DFT results

According to SevenNet-0 (machine-learned potential), orthorhombic NiPtRhMn (space group #47) has a modulus of rigidity (Hill average) of 67.12 GPa, a Hill Young's modulus E_H of 174.9 GPa, a Poisson's ratio (Voigt–Reuss–Hill average) of 0.303, a polycrystalline longitudinal sound velocity of 4.304 km s⁻¹, a polycrystalline shear wave velocity of 2.289 km s⁻¹ and a Debye temperature derived from elastic moduli of 321.1 K.